Simulation summary

compound; symmetry; case; theory; remark; result; expt.
PtPdZn2; Pmmm; -1% biaxial strain in the (001) plane; PET-OMAD-S (machine-learned potential); -; mean atomic volume 14 A^3/atom; -
rutile tin(IV) oxide; P4_2/mnm; +1.5% uniaxial strain along [001]; GGA-PBEsol; -; "lattice parameter along the a axis 4.743 Å; cell parameter along the c axis 3.260 Å; mass density 6.824 g/cm3; mean nearest-neighbour distance 2.058 Å; minimum first-shell coordination distance d_min of Sn 2.058 Å; longest Sn–X distance (X = first-shell neighbor) 2.083 Å"; "unstrained SnO2 (rutile, P42/mnm): a = 4.734, c = 3.185 Å; unstrained SnO2 (tetragonal, P42/mnm): density 7 g/cm³"
WMoS4; P-6m2; -1.2% biaxial strain in the (0001) plane; GFN1-xTB (tight binding); doubtful: it relaxed to a cell whose proportions differ from the given one's by over 8%; mean atomic volume 17 A^3/atom; -
Na5InS4; P2_1/m; -0.75% biaxial strain in the (010) plane; GGA-PBEsol; -; "lattice parameter along the a axis 6.650 Å; b-axis lattice constant 8.814 Å; cell parameter along the c axis 7.748 Å; mass density 2.618 g/cm3; mean nearest-neighbour distance 2.619 Å; minimum first-shell coordination distance d_min of In 2.471 Å"; -
WTeO6; R-3; -; GGA-PBEsol; -; mean atomic volume 12 A^3/atom; -
KSnF3; Pm-3m; -; GGA-PBEsol; doubtful; me* 0.39 m₀; -
Ge4SSeTe2; P2/m; -; GGA-PBE; -; mean atomic volume 24 A^3/atom; -
SnGe2N4; Imma; -; GGA-PBEsol; doubtful; low-frequency dielectric constant 18; -
berlinite aluminium orthophosphate; P3_121; -; LDA; doubtful; hole effective mass (harmonic mean over directions) 3.863 m₀; -
NbZrTa2Si8; Amm2; -; r²SCAN; -; calculated energy band gap 0.0 eV; -
La2RuAlO6; P4/mmm; -; PET-OMat-S (machine-learned potential); -; "isotropic shear modulus μ (Hill approximation) 59.52 GPa; Young's modulus (Voigt–Reuss–Hill average) 161.3 GPa; c11 314.5 GPa; c12 157.8 GPa; c13 91.25 GPa; c33 361.1 GPa"; -
Tl-2201 (TBCCO-2201); I4/mmm; -; GGA-PBE; doubtful; "D(E) averaged from about 0.4 eV below to about 0.4 eV above EF 0.122 states/eV per atom; spin polarisation of the electronic states near the Fermi level -7.22 %"; -